Simulation summary

Formula & Space group & Case & Functional & Remark & Theoretical direct gap E$_{g}$,dir [eV] & lab value \\
\hline
AlBSb2 & - & sheet & PBEsol & - & 0.988 & - \\
HfSiC$_{2}$ & R3m, #160 & - & GW (G0W0 from PBE) & - & 1.720 & - \\
B1 lead(II) telluride & - & under biaxial strain of +2% in the (001) plane & GW (G0W0 from PBEsol) & - & 1.097 & unstrained PbTe (rocksalt, Fm-3m): smallest direct gap = 0.32 eV (300 K) \\
ZrC (zirconium monocarbide) & R3m, #160 & - & PBE & - & 0.769 & - \\
ordered In$_{0.5}$Ga$_{0.25}$Al$_{0.25}$Sb & R3m, #160 & under biaxial strain of +1% in the (0001) plane & PBE & doubtful: the gap is so narrow that the bands may be crossed or inverted & 0.034 & - \\
ordered W$_{0.5}$Mo$_{0.5}$S$_{2}$ & - & 2D sheet, strained -0.75% along both in-plane axes & PBEsol & - & 1.844 & - \\
Al$_{3}$P$_{2}$As & P3m1, #156 & under biaxial strain of +2.4% in the (0001) plane & SCAN & - & 2.550 & - \\
Nb$_{2}$TaK$_{3}$O$_{9}$ & Cmmm, #65 & uniaxially strained by +1% along [010] & HSE06@PBE & - & 3.835 & - \\
ordered Ga$_{0.75}$Al$_{0.25}$As$_{0.75}$Sb$_{0.25}$ & Cm, #8 & - & HSE06@PBE & - & 1.050 & - \\
Al$_{3}$Y$_{2}$BN$_{6}$ & P3m1, #156 & - & PBE & - & 1.750 & - \\
wurtzite-derived zinc silicon nitride & - & - & PBEsol & - & 3.610 & - \\
MgCrO$_{4}$ (magnesium chromate(VI)) & I4$_{1}$/amd, #141 & - & HSE06 & - & 3.292 & - \\
GeSi2O6 & C222 & - & HSE06@PBE & - & 6.622 & - \\
HCl (hydrogen chloride) & I4mm, #107 & at a pressure of 4 GPa & HSE06@PBE & - & 6.804 & - \\
CaAs$_{2}$O$_{6}$ & P$\bar{3}$1m, #162 & - & WC & - & 3.551 & - \\
Tl$_{2}$TeCl$_{6}$ & Fm$\bar{3}$m, #225 & at a pressure of 1 GPa & r2SCAN & - & 2.853 & - \\
antifluorite Na2S & Fm-3m & +0.5% biaxial strain in the (001) plane & GW (G0W0 from PBE) & - & 4.132 & - \\
CdZn$_{4}$MgO$_{6}$ & P3m1, #156 & - & HSE06@PBE & - & 1.883 & - \\
lanthanum stannate pyrochlore & - & - & PBE & - & 2.384 & band gap = 4.5 eV (pyrochlore) \\
tetragonal perovskite barium titanium oxide & - & under biaxial strain of +2% in the (110) plane & HSE06 & - & 3.690 & unstrained BaTiO3 (P4mm): smallest direct gap = 3.05 eV (298 K, optical absorption) \\
HgZnSe2 & P3m1 & - & B3PW91 & - & 0.931 & - \\
MgCd2Se3 & P3m1 & P3m1 order with 33% unlike pairs & PBE & - & 0.950 & - \\
YLuO$_{3}$ & P3m1, #156 & uniaxially strained by -1% along [11$\bar{2}$0] & PBEsol & - & 4.404 & - \\
MoSSe & - & 2D sheet, +1.2% uniaxial strain along the shortest lattice vector & PBE & - & 1.512 & - \\